- trigonal ZrSSe (P3m1), isolated sheet, 3L: SCAN (remark: doubtful) electron affinity 5.36 eV
- orthorhombic SnSi$_{2}$Ge$_{3}$ (Imm2), (010)-oriented surface, hydrogen-terminated film, 18.2 Å thick: LDA electron affinity 3.48 eV
- rhombohedral CdCl$_{2}$ (cadmium chloride) (R$\bar{3}$m), isolated sheet, 1 monolayer: HSE06@PBE electron affinity 3.70 eV
- zinc-blende cadmium oxide, (110)-oriented surface, 10.9 Å slab: PBE+D3 electron affinity 5.20 eV
- monoclinic InSb$_{3}$Se$_{3}$Te$_{3}$ (Pm), isolated sheet, 1 monolayer: PBE+D3(BJ) (remark: doubtful) electron affinity 4.76 eV
- orthorhombic ordered Sn$_{0.5}$Ge$_{0.5}$Se (Pmc2$_{1}$), isolated sheet, 2L: rev-vdW-DF2 (remark: doubtful) electron affinity 4.16 eV
- thortveitite-type magnesium pyroarsenate, (110)-oriented surface, 5.2 Å slab: r2SCAN electron affinity 4.29 eV
- CsCl, (001) film, about 14 Å thick, with Rb for the outermost Cs: PBEsol electron affinity 1.41 eV
- trigonal SnGe$_{5}$ (P3m1), (11$\bar{2}$0)-oriented surface, hydrogen-terminated film, 8.4 Å thick: PBE electron affinity 3.80 eV
- trigonal ScGe$_{2}$SbS$_{5}$ (P3m1), isolated sheet, 1 monolayer: LDA (remark: doubtful) electron affinity 5.79 eV
- tetragonal SrCo$_{2}$As$_{2}$ (I4/mmm), (101)-oriented surface, 3.8 Å slab: PBE electron affinity 4.31 eV
- hexagonal BP (boron phosphide) (P6$_{3}$/mmc), isolated sheet, 2L: SCAN electron affinity 4.64 eV
- ordered Ga$_{0.5}$Al$_{0.5}$N, film with its surfaces parallel to the (11$\bar{2}$0) planes, ca. 8 Å thick: PBE electron affinity 3.64 eV
- 2H-WTe2 (P63/mmc), sheet, 2 layers: HSE06@PBE electron affinity 3.34 eV
- B1 lead sulfide, (001)-oriented surface, 8.8 Å slab: PBEsol electron affinity 3.56 eV [lab value: PbS (Fm-3m): electron affinity 4.6 eV (300 K)]
- rhombohedral BiSbSe$_{3}$ (R3m), isolated sheet, 2L: r²SCAN+rVV10 (remark: doubtful) electron affinity 4.92 eV